{"formula": "trigonal YSc₃Tc₈", "sg": "P3m1, #156", "xc": "r2SCAN meta-GGA", "magnetic moment [μB per atom]": 0.00}